DFT results

| compound | space group | case | theory | remark | result |
|---|---|---|---|---|---|
| Al₂TaNbO₈ | Cm | neutral He at an interstitial site (Heᵢ), 36-atom host supercell, chemical potentials taken from the elemental phases | HSE06 hybrid DFT | - | E_form 0.25 eV |
| Mg₆CoNiO₈ | P4/mmm | - | EV93 | doubtful: the moment doesn't fit the electron count, so bands are partly filled on this k-mesh | largest on-site spin moment 2.361 Bohr magnetons |
| SrCaMg₈Ge₆ | I4/mmm | - | TPSS | doubtful: it includes the strain energy of another functional's geometry | formation energy referenced to the P4/mmm phases of SrMg₄Ge₃ and CaMg₄Ge₃ 1.016 meV per atom |
| ReOF₂ | C2/m | 2D sheet, 2 monolayers | r²SCAN+rVV10 | - | mean distance to the closest neighbouring atom 1.879 Å; distance between the outermost atomic planes 9.965 Å; average layer spacing d_avg 5.408 Å |